hexagonal YAgO2 (P6_3/mmc) was studied in HSE06 hybrid DFT, where its heat of formation equals -2.37 eV/atom.